First-principles data

Crystal & Method & Remark & Result \\
\hline
Si_1 on Ru(10$\bar{1}$0) & transition-state theory on RPBE with PBEsol's prefactor & the same calculation in r2SCAN+rVV10 missed its lab check on barriers; the program warned about an electronic state; the slab's magnetism may be an artefact & rate per path of hopping in the easiest direction (25 °C) 3300 s⁻¹; rate per path of hopping in the easiest direction (100 °C) 250000 s⁻¹; rate per path of hopping in the easiest direction (250 °C) 3.5e+07 s⁻¹; rate per path of hopping in the easiest direction (400 °C) 5.4e+08 s⁻¹ \\
single Mn adatom on monolayer h-BN under 1.5% of biaxial tension & transition-state theory on PBEsol & the same calculation in r2SCAN+rVV10 missed its lab check on barriers; a barrier under about 0.01 eV isn't resolved; a closer site of lower spin may have been missed; the prefactor is assumed, and may be tenfold off; only a scale, as the barrier is under 3 kT & rate per path of hopping in the easiest direction (25 °C) 5.1e+12 s⁻¹; rate per path of hopping in the easiest direction (100 °C) 6.7e+12 s⁻¹; rate per path of hopping in the easiest direction (250 °C) 9.8e+12 s⁻¹; rate per path of hopping in the easiest direction (400 °C) 1.3e+13 s⁻¹ \\
Ta monomer on bare ZrN(100) & transition-state theory on RPBE with r²SCAN+rVV10's prefactor & the same calculation in r2SCAN+rVV10 missed its lab check on barriers; the program warned about an electronic state & rate per path of hopping in the easiest direction (25 °C) 1e-05 s⁻¹; rate per path of hopping in the easiest direction (100 °C) 0.030 s⁻¹; rate per path of hopping in the easiest direction (250 °C) 280 s⁻¹; rate per path of hopping in the easiest direction (400 °C) 44000 s⁻¹ \\
single Sn adatom on 1L-MoSe$_2$ & transition-state theory on HSE06//r²SCAN+rVV10 with r²SCAN+rVV10's prefactor & the same calculation in r2SCAN+rVV10 missed its lab check on barriers & rate per path of hopping in the easiest direction (25 °C) 2.8e+08 s⁻¹; rate per path of hopping in the easiest direction (100 °C) 1.1e+09 s⁻¹; rate per path of hopping in the easiest direction (250 °C) 5e+09 s⁻¹ \\
Mn_1 on Rh(111) & transition-state theory on r²SCAN+rVV10 with PBEsol's prefactor & this method missed its lab check on barriers; the slab's magnetism may be an artefact & rate per path of hopping in the easiest direction (25 °C) 2.7e+10 s⁻¹; rate per path of hopping in the easiest direction (100 °C) 6.5e+10 s⁻¹ \\
Ga_1 on Ta(110) & transition-state theory on r²SCAN+rVV10 & this method missed its lab check on barriers & rate per path of hopping in the easiest direction (25 °C) 530000 s⁻¹; rate per path of hopping in the easiest direction (100 °C) 1.3e+07 s⁻¹; rate per path of hopping in the easiest direction (250 °C) 4.6e+08 s⁻¹; rate per path of hopping in the easiest direction (400 °C) 3.4e+09 s⁻¹ \\
a single Co adatom on Cu(100) with Pt in a quarter of its top layer & transition-state theory on PBEsol with r²SCAN+rVV10's prefactor & not checked against measurements; the added element's arrangement is assumed & rate per path of hopping in the easiest direction (25 °C) 0.11 s⁻¹; rate per path of hopping in the easiest direction (100 °C) 60 s⁻¹; rate per path of hopping in the easiest direction (250 °C) 74000 s⁻¹; rate per path of hopping in the easiest direction (400 °C) 3.9e+06 s⁻¹ \\
H monomer on bare TiC(100) & transition-state theory on RPBE with r²SCAN+rVV10's prefactor & the same calculation in r2SCAN+rVV10 missed its lab check on barriers & rate per path of hopping in the easiest direction (25 °C) 4.4e-05 s⁻¹; rate per path of hopping in the easiest direction (100 °C) 0.091 s⁻¹; rate per path of hopping in the easiest direction (250 °C) 530 s⁻¹; rate per path of hopping in the easiest direction (400 °C) 62000 s⁻¹ \\
Fe adatom on single-layer 1T-HfS$_2$ & transition-state theory on PBEsol with r²SCAN+rVV10's prefactor & the same calculation in r2SCAN+rVV10 missed its lab check on barriers & rate per path of hopping in the easiest direction (25 °C) 6.2e-12 s⁻¹; rate per path of hopping in the easiest direction (100 °C) 4.1e-07 s⁻¹; rate per path of hopping in the easiest direction (250 °C) 0.13 s⁻¹; rate per path of hopping in the easiest direction (400 °C) 140 s⁻¹ \\
a single Na adatom on Mo(100) & transition-state theory on r²SCAN+rVV10 with PBEsol's prefactor & this method missed its lab check on barriers; the slab's magnetism may be an artefact & rate per path of hopping in the easiest direction (25 °C) 4e+10 s⁻¹; rate per path of hopping in the easiest direction (100 °C) 8.7e+10 s⁻¹ \\
Ni_1 on Nb(100) & transition-state theory on r²SCAN+rVV10 & this method missed its lab check on barriers; the program warned about an electronic state & rate per path of hopping in the easiest direction (25 °C) 0.00012 s⁻¹; rate per path of hopping in the easiest direction (100 °C) 0.22 s⁻¹; rate per path of hopping in the easiest direction (250 °C) 1200 s⁻¹; rate per path of hopping in the easiest direction (400 °C) 140000 s⁻¹ \\
In_1 on Os(0001) & transition-state theory on PBEsol with r²SCAN+rVV10's prefactor & the same calculation in r2SCAN+rVV10 missed its lab check on barriers & rate per path of hopping in the easiest direction (25 °C) 4e+10 s⁻¹ \\
isolated Co adatom on Al(111) whose top layer contains Mn at a fraction of 1/4 & transition-state theory on PBEsol & not checked against measurements; the adatom is metastable, as it's lower once it enters or rearranges the surface; a lower route may have been missed; the adatom is partly embedded, or the surface buckles under it; functionals disagree on its spin; the added element's arrangement is assumed; the prefactor is assumed, and may be tenfold off & rate per path of hopping in the easiest direction (25 °C) 1e-18 s⁻¹; rate per path of hopping in the easiest direction (100 °C) 2e-12 s⁻¹; rate per path of hopping in the easiest direction (250 °C) 3.1e-05 s⁻¹; rate per path of hopping in the easiest direction (400 °C) 0.33 s⁻¹ \\
Sb_1 on Mg(0001) & transition-state theory on PBEsol with r²SCAN+rVV10's prefactor & the same calculation in r2SCAN+rVV10 missed its lab check on barriers & rate per path of hopping in the easiest direction (25 °C) 1.8e+10 s⁻¹; rate per path of hopping in the easiest direction (100 °C) 4.6e+10 s⁻¹ \\
a single Na adatom on bare MgO(100) & transition-state theory on PBEsol with r²SCAN+rVV10's prefactor & the same calculation in r2SCAN+rVV10 missed its lab check on barriers; only a scale, as the barrier is under 3 kT & rate per path of hopping in the easiest direction (400 °C) 4.8e+11 s⁻¹ \\
V monomer on bare RuAl(110) & transition-state theory on RPBE with rev-vdW-DF2's prefactor & the same calculation in r2SCAN+rVV10 missed its lab check on barriers; functionals disagree on its spin & rate per path of hopping in the easiest direction (25 °C) 7.5e-06 s⁻¹; rate per path of hopping in the easiest direction (100 °C) 0.033 s⁻¹; rate per path of hopping in the easiest direction (250 °C) 490 s⁻¹; rate per path of hopping in the easiest direction (400 °C) 99000 s⁻¹ \\